{"compound": "MgHfO3 (magnesium hafnate)", "space_group": "Cmce", "method": "SevenNet-0 (machine-learned potential)", "remark": "without LO-TO splitting", "highest phonon wavenumber at q = 0 (without LO–TO splitting) [cm^-1]": 683}
{"compound": "Ta2CoAl", "space_group": "Pmmm", "method": "PBE", "calculated band gap [eV]": 0.0}
{"compound": "S (sulfur)", "space_group": "P3_121", "observed": "S (orthorhombic, Fddd): bulk modulus = 7.61 GPa", "method": "LDA", "remark": "doubtful: it relaxed to a cell whose proportions differ from the given one's by over 8%", "compression modulus [GPa]": 26}
{"compound": "CdAl2HfO6", "space_group": "P-3m1", "system": "-1.5% biaxial strain in the (0001) plane", "method": "PBEsol", "calculated lowest direct bandgap [eV]": 1.686}